Calculated properties

formula, symmetry, case, method, remark, result
Ba2 Bi2 Zn1, Ibam, "substitutional Tb impurity at the Ba site, growth conditions giving the lowest defect formation energy", r²SCAN+rVV10 with HSE06 band edges, -, E_form at the VBM (q = +1) 0.77 eV; E_form at the VBM (q = 0) 1.30 eV
Ag1 Ga1 S5 Zn3, P1, "substitutional Pm impurity at the Ag site, 1a site at x = 0, y = 0, z = 0, growth conditions giving the lowest defect formation energy", r²SCAN with HSE06 band edges, further charges may be stable, formation energy ΔEf with the Fermi level at the center of the bandgap 2.04 eV
delta-gallium selenide, -, "substitutional Sb impurity at the Se site, on the 2b lattice site, (x, y, z) = (1/3, 2/3, 0.61)", r²SCAN+rVV10 with HSE06 band edges, -, (-1/0) level relative to the valence band maximum 0.13 eV; (-1/0) level's depth below the conduction band minimum 1.73 eV
HfO2, -, "Li migration by the interstitial mechanism, monoclinic, charge +1", HSE, this method missed its lab check, migration barrier in the (1 0 0) plane 1.21 eV
Sc0.2Lu1.8Si2O7, C2/m, statistically disordered mixed crystal, r²SCAN, -, average nearest-neighbor distance d(Lu–O) 2.22 Å; average nearest-neighbor distance d(Sc–O) 2.14 Å
hexagonal holmium hydroxide(11-20) surface, -, terminated by 2 H over O and O, r²SCAN, 4f levels left out, onset of empty surface states below the bulk CB edge 0.14 eV; mean of the two principal surface stresses (tension positive) 0.8 N/m
PtAg3, Pm-3m, "(111) surface, ending in PtAg3 over PtAg3", r²SCAN, -, work function φ 4.68 eV
gallium(III) telluride (Ga2Te3), Cc, "substitutional I impurity at the Te site, 4a site at x = 0.13, y = 0.42, z = 0.36, growth conditions giving the lowest defect formation energy", r²SCAN+rVV10 with HSE06 band edges, -, E_form at the VBM (q = +1) 0.54 eV; E_form at the VBM (q = 0) 1.62 eV; E_form at the VBM (q = -1) 2.73 eV